Task: estimate the LDA result for germanium replacing manganese (GeMn) in a sheet of MnBi₂Te₄ (manganese bismuth telluride) (1 of 4 replaced).
Answer: ionization potential 5.05 eV